fluorine incorporated in place of oxygen in an amorphous Ga-Zn-O network (Ga-to-Zn ratio of 5 to 1), in place of an O atom that had three Ga nearest neighbors at 1.81, 1.87 and 1.96 Å; DD-PBE0 (remark: a learned potential made the glass; not checked against measurements; one site in one model); Fermi level, counted upwards from the conduction band minimum, at which the ion takes two electrons and parts into a neutral O vacancy and a distant ion (charge +1): -0.63 eV
single F-for-O substitution in an amorphous InGaZnO$_4$ model obtained by cooling at 3 K ps⁻¹, O site originally coordinated by Ga (1.87 Å), Zn (2.06 Å) and In (2.12 Å); DFT-r2SCAN (remark: a learned potential made the glass; not checked against measurements; one site in one model; includes a lasting rearrangement of the glass); Fermi level, counted upwards from the conduction band minimum, at which the ion takes two electrons and parts into a neutral O vacancy and a distant ion (charge +1): 0.68 eV